ordered CdSe0.25Te0.75 (Pc), neutral Te vacancy (site 2 of 3), 32-atom cell, from the pure elements | SevenNet-l3i5+D3(BJ) (machine-learned potential) | defect formation energy 2.20 eV
ordered Sc3In0.5Ga0.5 (P4/mmm), neutral Ga vacancy, 32-atom cell, from the pure elements | PBEsol | defect formation energy 3.77 eV
Sc2MgBr6 (C2/m), neutral Sc vacancy, 27-atom cell, from the pure elements | rev-vdW-DF2 (remark: doubtful: it includes the strain energy of another functional's geometry) | defect formation energy 0.54 eV
ordered InAs0.2Sb0.8 (Cm), neutral Sb vacancy (site 2 of 2), 30-atom cell, from the pure elements | r²SCAN | defect formation energy 2.68 eV
CaCs4F5 (I4/m), neutral F vacancy (next to 2 Ca), 30-atom cell, from the pure elements | r2SCAN+SOC (remark: doubtful: it includes the strain energy of another functional's geometry) | defect formation energy 7.13 eV
NiCoFe5Mn (Immm), neutral Ni antisite on the Co site, 32-atom cell, from the pure elements | r2SCAN+rVV10 (remark: doubtful: it includes the strain energy of another functional's geometry) | defect formation energy 0.37 eV
SrInSn4 (Immm), neutral In vacancy, 24-atom cell, from the pure elements | r²SCAN | defect formation energy 0.09 eV
IrCa2Sr (Cmcm), neutral Ca antisite on the Sr site, 24-atom cell, from the pure elements | HSE06 (remark: doubtful: it includes the strain energy of another functional's geometry) | defect formation energy -0.11 eV
AlMg4Ca5 (P4/mmm), neutral Ca antisite on the Al site, 40-atom cell, from the pure elements | r²SCAN | defect formation energy 0.66 eV
Zn3Pt2Sc (P6/mmm), neutral Zn vacancy, 36-atom cell, from the pure elements | HSE06 (remark: doubtful: it includes the strain energy of another functional's geometry) | defect formation energy 1.02 eV
Pd2Sc2Ca (P4/mbm), neutral interstitial H, 30-atom cell, from the pure elements | HSE06 (remark: doubtful: it includes the strain energy of another functional's geometry) | defect formation energy -0.62 eV
PdGeTe (P213), neutral Te-on-Ge antisite, 24-atom cell, from the pure elements | r²SCAN | defect formation energy 0.08 eV
Pt5W (Cmmm), neutral Pt vacancy (site 2 of 3), 36-atom cell, Pt-rich | r²SCAN | defect formation energy 1.15 eV
MnTl2Cl2Br4 (I4/mmm), neutral Cl antisite on the Mn site, 36-atom cell, from the pure elements | r²SCAN (remark: doubtful: the cell's symmetry or starting geometry may have kept it from a lower structure) | defect formation energy 7.23 eV
Ga2CuPtCa (I-4m2), neutral Cu antisite on the Ga site, 25-atom cell, from the pure elements | HSE06 (remark: doubtful: it includes the strain energy of another functional's geometry) | defect formation energy 0.89 eV
TiIn3Y3S8 (R-3m), neutral Ti antisite on the In site, 30-atom cell, from the pure elements | PBEsol | defect formation energy 0.31 eV
PtCo2Fe (P4mm), neutral Fe vacancy, 32-atom cell, from the pure elements | optPBE-vdW (remark: doubtful: it includes the strain energy of another functional's geometry) | defect formation energy 1.38 eV
Nb2HfK3O9 (P-3m1), neutral K vacancy (site 1 of 2), 30-atom cell, from the pure elements | PBEsol | defect formation energy 4.74 eV
LiK2Sb (Cmcm), neutral Li vacancy, 32-atom cell, from the pure elements | r²SCAN (remark: doubtful) | defect formation energy 1.57 eV
AgCo4Nb (F-43m), neutral Co antisite on the Ag site, 24-atom cell, from the pure elements | HSE06 (remark: doubtful: it includes the strain energy of another functional's geometry) | defect formation energy -1.10 eV
La2Ir3PdSi4 (P-4m2), neutral Si vacancy (site 1 of 3), 30-atom cell, from the pure elements | PET-OMAD-S (machine-learned potential) | defect formation energy 2.07 eV
Nb6FeRh (Pm-3), neutral Nb-on-Rh antisite, 32-atom cell, from the pure elements | PET-OMat-S (machine-learned potential) | defect formation energy 1.91 eV
Zr2Hf3C2N3 (I4mm), neutral N vacancy (site 3 of 3), 50-atom cell, from the pure elements | MACE-MPA-0 (machine-learned potential) | defect formation energy 3.66 eV
SnSi5 (Cmc2_1), neutral Si vacancy (site 3 of 5), 36-atom cell, Sn-rich | HSE06 (remark: doubtful: it includes the strain energy of another functional's geometry) | defect formation energy 3.83 eV
Pb2Se5 (P1), neutral Se vacancy (site 4 of 5), 35-atom cell, Pb-rich | LDA (remark: doubtful: it includes the strain energy of another functional's geometry) | defect formation energy 0.19 eV
Sr2HfSnO6 (P21/c), neutral O vacancy (site 2 of 3), 40-atom cell, from the pure elements | optPBE-vdW (remark: doubtful: it includes the strain energy of another functional's geometry) | defect formation energy 4.96 eV
In3AuCa3Ge2 (P31m), neutral Ge vacancy, 27-atom cell, from the pure elements | MS1 (remark: doubtful: it includes the strain energy of another functional's geometry) | defect formation energy 1.22 eV
Ir3Ti4 (P6_3/m), neutral interstitial C, 28-atom cell, Ti-rich | PBEsol | defect formation energy -1.17 eV
InGa3Se4, neutral Se vacancy (site 2 of 4) in a sheet, 32-atom cell, from the pure elements | LDA (remark: doubtful: it includes the strain energy of another functional's geometry) | defect formation energy 2.99 eV
MoPt2Ag (P4/mmm), neutral Ag-on-Mo antisite, 32-atom cell, from the pure elements | SevenNet-0 (machine-learned potential) | defect formation energy 1.53 eV
Mg4RhAu2Ag (R-3m), neutral Au vacancy, 32-atom cell, from the pure elements | HSE06 (remark: doubtful: it includes the strain energy of another functional's geometry) | defect formation energy 1.60 eV
Ag3Pd12V (P4/mmm), neutral Ag vacancy (site 2 of 2), 32-atom cell, from the pure elements | PBEsol | defect formation energy 1.57 eV